First-principles data

orthorhombic ordered ZrS1.5Se0.5 (Fmm2, orthorhombic) (pressure: 12 GPa) was studied in optB86b-vdW, where its theoretical E_gap equals 0.00 eV.
Within PBEsol, monoclinic Al2NbTa2W3 (Pm, monoclinic) is found to have a DOS near E_F (about ±0.2 eV) of 0.897 states/eV per atom.